barium lead tungsten oxide (Ba₇PbW₁₆O₄₈) (#12) | r2SCAN+U | computed band gap Eg: 1.9 eV
HgCo₁₅C₁₆O₄₈ (#148) | r2SCAN+U | maximum local magnetic moment: 2.65 Bohr magnetons | μ0M: 0.05 T | energy of the lowest non-ferromagnetic order relative to the ferromagnetic state: -6 meV per magnetic atom
2H-YCuO2 (P63/mmc) | r2SCAN+U+rVV10 | total magnetic moment per atom: 0.0 μ_B/atom
TiCoNi₂ intermetallic (#123), (001) surface plane | r2SCAN meta-GGA | specific surface energy: 2.8 J/m²
AlZnON (#26) | r2SCAN meta-GGA | formation enthalpy: -1.7 eV per atom
sodium strontium tantalum oxide (NaSr₂Ta₃O₉) (#164), (112̄0) surface plane | r2SCAN meta-GGA | specific surface energy: 1.4 J/m²
Ca₃Ir₂Ga₂ intermetallic (#57) | r2SCAN meta-GGA | bulk modulus B0: 70 GPa
spinel ZnIn2O4 (Fd-3m), gap: HSE06, wavelength: 589, thickness: 500 | r2SCAN with independent particles and HSE06's gap, at 589 nm | real part of the refractive index at 589 nm (provided the direct gap exceeds the photon energy): 2.02 | double refraction at 589 nm (if that is longer than the direct-gap wavelength): 0.000
niobium rhodium silicide (Nb₃₆RhSi₂₃) (#25) | r2SCAN meta-GGA | bulk modulus B0: 204 GPa
TaW intermetallic (#65) | revTPSS | mean atomic volume: 16 Å³ per atom
CeCo3Ga2 (P-62m) | r2SCAN meta-GGA | mean atomic volume: 15 Å³ per atom
Ag₃SF (#146) | r2SCAN meta-GGA | density: 6.82 g/cm³ | E_coh: 3.04 eV per atom
lanthanum silicide (La₂Si) (#139) | r2SCAN meta-GGA | mean atomic volume: 28 Å³ per atom
ZnGeTeO6 (P312) | r2SCANh | computed minimum direct band gap: 4.02 eV | bandgap calculated with spin–orbit coupling (SOC): 3.82 eV | density: 6.25 g/cm³ | decomposition energy (negative if stable): 9 meV/atom
Mn₂Ni intermetallic (#62) | r2SCAN meta-GGA | mean E_vac for a set of vacancies: 1.55 eV
hafnium tin oxide (Hf₃SnO₈) (#3) | r2SCAN meta-GGA | equilibrium morphology flatness: 1.12 | proportion of the equilibrium particle surface occupied by the dominant facet type: 32 % | ECS sphericity: 0.92